Simulation summary

Calculations on CaYAuAg in F-43m with r²SCAN yield a unit cell dimension a of 7.207 Å. Calculations on Ge substituting for As in CuCo2As2O8 in P-1 (1 in 8) with r²SCAN yield a unit cell dimension a of 5.064 Å, a cell parameter along the b axis of 5.291 Å, a unit-cell edge length c of 6.639 Å, an average distance from the dopant site to its 4 nearest neighbors of 1.757 Å and a per-atom volume change ΔV/V_0 of -0.510 %. Calculations on Cd on the Au site (site 4 of 5) in Mg3Au12In in P4/mmm (1 out of 24) with r²SCAN yield a unit cell dimension a of 4.100 Å, a unit-cell edge length c of 16.85 Å, an average distance from the dopant site to its 12 nearest neighbors of 2.939 Å and a per-atom volume change ΔV/V_0 of 0.604 %. Calculations on Na on the Sr site in SrPdBi2O6 in R3 (1 out of 4) with r²SCAN yield a unit cell dimension a of 5.850 Å, a unit-cell edge length c of 14.98 Å, an average distance from the dopant site to its 6 nearest neighbors of 2.406 Å and a per-atom volume change ΔV/V_0 of -1.119 %. Calculations on Zn on the Cd site in CdSiP2 in I-42d (25% Zn substitution) with HSE yield a unit cell dimension a of 5.618 Å, a unit-cell edge length c of 10.50 Å, an average distance from the dopant site to its 4 nearest neighbors of 2.440 Å and a per-atom volume change ΔV/V_0 of -2.500 %. Calculations on I substituting for Te in Nb2Te in P4/nmm (1 in 8) with r²SCAN+D3(BJ) yield a unit cell dimension a of 3.473 Å, a unit-cell edge length c of 10.69 Å, an average distance from the dopant site to its 5 nearest neighbors of 2.939 Å and a per-atom volume change ΔV/V_0 of 0.807 %. With HSE, we obtain for O substituting for Cl in Cs2SeF2Cl4 in I4/mmm (1 in 16) a unit cell dimension a of 7.247 Å, a unit-cell edge length c of 10.29 Å, a mean dopant–nearest-neighbour distance of 1.615 Å and a per-atom volume change ΔV/V_0 of -1.702 %. With GGA-PBEsol, we obtain for Ga on the Pd site in B2 PdCu in Pm-3m (1 out of 16) a unit cell dimension a of 2.959 Å, an average distance from the dopant site to its 8 nearest neighbors of 2.545 Å and a per-atom volume change ΔV/V_0 of -0.255 %. Calculations on Cr on the In site in phi-AgIn2 in I4/mcm (1 out of 16) with r²SCAN yield a unit cell dimension a of 6.882 Å, a unit-cell edge length c of 5.611 Å, an average distance from the dopant site to its 15 nearest neighbors of 3.305 Å and a per-atom volume change ΔV/V_0 of -1.175 %. With r²SCAN, we obtain for Zn on the Ir site in A15 Cr3Ir (1 out of 8) a unit cell dimension a of 4.603 Å, an average distance from the dopant site to its 12 nearest neighbors of 2.545 Å and a per-atom volume change ΔV/V_0 of -0.503 %. With HSE, we obtain for BaMgAsH in P3m1 a unit cell dimension a of 4.500 Å, a unit-cell edge length c of 5.083 Å, a volumetric mass density of 4.426 g/cm³, an average nearest-neighbor distance of 2.280 Å and an average nearest-neighbor distance around As (CN = 3) of 2.631 Å. Calculations on Na on the Ag site in AgGeTaO5 in C2/c (1 out of 4) with r²SCAN yield a unit cell dimension a of 6.906 Å, a cell parameter along the b axis of 8.976 Å, a unit-cell edge length c of 7.456 Å, an average distance from the dopant site to its 7 nearest neighbors of 2.530 Å and a per-atom volume change ΔV/V_0 of -0.526 %. With r²SCAN, we obtain for CaNi4Ga8 in C2/m a unit cell dimension a of 9.918 Å, a cell parameter along the b axis of 8.508 Å and a unit-cell edge length c of 5.111 Å. With r²SCAN, we obtain for ScRh6Ga5 in Cmmm a unit cell dimension a of 4.283 Å, a cell parameter along the b axis of 12.83 Å, a unit-cell edge length c of 6.083 Å, a volumetric mass density of 10.04 g/cm³, an average nearest-neighbor distance of 2.591 Å and a minimum nearest-neighbour distance of 2.568 Å. With r²SCAN, we obtain for MgHg3Se2Te2 in Cmm2 a unit cell dimension a of 8.963 Å, a cell parameter along the b axis of 8.982 Å and a unit-cell edge length c of 6.304 Å. Calculations on Au on the Ru site (site 4 of 4) in TaNbRu4Rh2 in Pmm2 (1 out of 16) with r²SCAN yield a unit cell dimension a of 3.868 Å, a cell parameter along the b axis of 3.896 Å, a unit-cell edge length c of 7.735 Å, an average distance from the dopant site to its 12 nearest neighbors of 2.787 Å and a per-atom volume change ΔV/V_0 of 0.649 %.